At the PBEsol ΔSCF on r²SCAN+rVV10 geometries level, a Br atom (bonded to Si, and to Ru of the surface; one of 3 alike) of intact adsorbed SiBr4 on pristine ruthenium (0001) substrate (adsorption density 0.99 nm⁻²) (remark: its lab check passed, but had no case like this; at best metastable, as a reacted form is lower) shows a Br 3d5/2 binding energy (referenced to the Fermi level, calibrated to one measured line) of 70.09 eV. At the r²SCAN level, an O atom (bonded to 2 Ga and 1 Zn; 1.56 Å from the defect) at interstitial H (charge -1; as a hydroxyl; nearest metals Ga at 2.3 Å, Zn at 2.4 Å, Ga at 2.5 Å, Ga at 2.5 Å and Zn at 2.7 Å) in amorphous Ga-Zn mixed oxide with a molar Ga-to-Zn ratio of 2:1 (remark: not checked against measurements; a learned potential made the glass; metals trap two of the electrons; includes a lasting rearrangement of the glass; without the cell's charged background, about 0.2 eV higher per unit of positive charge; with the core hole its sign may differ) shows an initial-state contribution to the O 1s binding energy shift from the average over O atoms in the defect-free film of 0.15 eV and an initial-state oxygen 1s core-electron binding energy minus that of the same atom without the defect of 0.40 eV. According to DD-r²SCAN, Pt_Ga in zinc blende GaP (space group F-43m) (spin-polarized, total moment 1 μB at charge state 0 and 0 μB at charge state -1) (remark: the spin is unsure; a lower electronic state was found; such values missed their lab check) has an E_rel (q = 0, from the q = -1 geometry) of 0.21 eV, a Huang–Rhys factor for lattice relaxation after the charge-state change -1 → 0, evaluated in charge state 0 of 15, an effective vibrational energy ħΩ of the charge 0 state along the 0/-1 configuration coordinate of 13 meV, an E_rel (q = -1, from the q = 0 geometry) of 0.18 eV, a Huang–Rhys factor for lattice relaxation after the charge-state change 0 → -1, evaluated in charge state -1 of 13 and an effective vibrational energy ħΩ of the charge -1 state along the 0/-1 configuration coordinate of 12 meV. According to HSE06 ΔSCF on r²SCAN geometries, amorphous In-Ga-Zn oxide (In:Ga:Zn = 2:1:2) (defect-free, quenched sample 5) (remark: such values missed their lab check; a learned potential made the glass) has a shift in mean XPS binding energy difference (O 1s − In 3d), referenced to crystalline In2O3 of 0.02 eV, a shift in the mean binding-energy separation (O 1s minus Ga 2p) with respect to crystalline β-Ga2O3 of -0.37 eV and a shift in mean XPS binding energy difference (O 1s − Zn 2p), referenced to crystalline ZnO of -0.36 eV.